Formula; Case; Theory; Remark; Soft-mode frequency along a [cm-1]; Soft-mode frequency along b [cm-1]; Soft-mode frequency along c [cm-1]; Soft-mode share of the ionic permittivity along a; Soft-mode share of the ionic permittivity along b; Soft-mode share of the ionic permittivity along c
Ba-substituted Ruddlesden-Popper Sr₅Ti₄O₁₃ (2 Ba on Sr sites per 2 f.u.); lowest arrangement found, stress-free, space group Aea2, the ideal Ruddlesden-Popper cell's axes a ≤ b; DFT (LDA); "the same calculation in r2SCAN+rVV10 missed its lab check; functionals disagree on whether it's polar; the cell is polar, so this may be a frozen ferroelectric's response"; 33; 33; 176; 0.48; 0.48; 0.24